First-principles data

Q: What does LDA give for antipolar orthorhombic (Pbca) HfO2 doped with 6.25 cat.% Gd, charge-compensated by oxygen vacancies on 1.56% of the O sites (epitaxially strained to the (111) plane of the polar phase at 0% biaxial strain, in its own lowest-energy orientation, single Hf30Gd2O63 SQS) (remark: not checked against measurements)?
A: The ΔE relative to the polar Pca2_1 film is -10.8 meV per formula unit.

Task: estimate the HSE06 on r2SCAN+rVV10 geometries result for antipolar orthorhombic (Pbca) HfO2 doped with 6.25 cat.% Y, charge-compensated by oxygen vacancies on 1.56% of the O sites (epitaxially strained to the (111) plane of the polar phase at -1% biaxial strain, in its own lowest-energy orientation, single Hf30Y2O63 SQS) (remark: not checked against measurements).
Answer: ΔE relative to the polar Pca2_1 film -10.2 meV per formula unit